With DFT-LDA, we obtain for Pb2Cs2Br5I in Cmmm (biaxial ε_∥ = +0.8%, (010) plane) an energy relative to the unstrained cell of 0.954 meV/atom and a mean in-plane stress, positive in tension of 0.473 GPa.
With PET-OMat-S+D3(BJ) (machine-learned potential), we obtain for ordered W0.5Mo0.5Se2 in Pmmn (biaxial ε_∥ = +0.5%, (010) plane) an energy relative to the unstrained cell of 0.682 meV/atom and a mean in-plane stress, positive in tension of 1.054 GPa.
With r²SCAN, we obtain for Ga7Te10 in R32 (+2.4% uniaxial strain along [1-100]) an energy relative to the unstrained cell of 1.726 meV/atom and a uniaxial stress, positive in tension of 0.861 GPa.
Calculations on rutile GeO2 in P4_2/mnm (biaxial ε_∥ = -1%, (100) plane) with rigid-ion Morse (force field) yield an energy relative to the unstrained cell of 3.215 meV/atom and a mean in-plane stress, positive in tension of -5.524 GPa.
Calculations on AlInO3 in P6_3/mmc (biaxial ε_∥ = +1%, (10-10) plane) with GGA-PBE yield an energy relative to the unstrained cell of 2.029 meV/atom and a mean in-plane stress, positive in tension of 2.846 GPa.
Calculations on W2VTiN2 in C222_1 (biaxial ε_∥ = -1%, (001) plane) with PET-OMat-S (machine-learned potential) yield an energy relative to the unstrained cell of 2.673 meV/atom and a mean in-plane stress, positive in tension of -3.707 GPa.
Calculations on Cs6OCl4 in R-3c (+2% axial strain in the [0001] direction) with r²SCAN yield an energy relative to the unstrained cell of 1.070 meV/atom and a uniaxial stress, positive in tension of 0.439 GPa.
With EAM (force field), we obtain for WRe7 in Pmmm (+3% uniaxial strain along [100], other dimensions held) an energy relative to the unstrained cell of 23.34 meV/atom and a uniaxial stress, positive in tension of 16.42 GPa.
Calculations on GaIn6Sb7 in R3m (biaxial ε_∥ = +1.6%, (0001) plane) with GGA-PBE yield an energy relative to the unstrained cell of 4.344 meV/atom and a mean in-plane stress, positive in tension of 1.193 GPa.
With GGA-PBE, we obtain for NbLaBa2O6 in C2/m (biaxial ε_∥ = -1%, (001) plane) an energy relative to the unstrained cell of 1.744 meV/atom and a mean in-plane stress, positive in tension of -1.718 GPa.
With EAM (force field), we obtain for Cu3Ni4Co3 in P3m1 (biaxial ε_∥ = -2%, (0001) plane) an energy relative to the unstrained cell of 10.67 meV/atom and a mean in-plane stress, positive in tension of -7.962 GPa.
Calculations on ordered Hf0.75Zr0.25O2 in P1 (+1.5% [010]/[001] shear strain) with SevenNet-l3i5 (machine-learned potential) yield an energy relative to the unstrained cell of 0.706 meV/atom and a shear stress of 1.277 GPa.
Calculations on double perovskite NbScBa2O6 (+1.6% equibiaxial strain in (001), other strain components zero) with GGA-PBEsol yield an energy relative to the unstrained cell of 7.613 meV/atom and a mean in-plane stress, positive in tension of 5.653 GPa.
Calculations on AlGa5N6 in R3 (-2.4% equibiaxial strain in (0001), other strain components zero) with r²SCAN (remark: doubtful: two programs disagree under PBEsol) yield an energy relative to the unstrained cell of 21.92 meV/atom.
With MACE-MPA-0 (machine-learned potential), we obtain for SnSi2CGe2 in Imm2 (biaxial ε_∥ = +3.6%, (100) plane) an energy relative to the unstrained cell of 19.68 meV/atom and a mean in-plane stress, positive in tension of 4.285 GPa.
Calculations on Ga3ScO6 in Cm (biaxial ε_∥ = +2.4%, (001) plane) with PET-OMat-S (machine-learned potential) yield an energy relative to the unstrained cell of -6.037 meV/atom and a mean in-plane stress, positive in tension of -0.091 GPa.